Within DFT (LDA), a ullmannite nickel antimony sulfide(001) slab (5.9 Å thin film) (remark: doubtful: it includes the strain energy of another functional's geometry) is found to have a surface energy of 0.79 J/m2.
a Ca₃Pd₄Sn₂(010) slab in C2/m (9.0 Å thin film) was studied in r2SCAN+SOC (remark: doubtful: it includes the strain energy of another functional's geometry), where its surface energy equals 1.05 J/m2.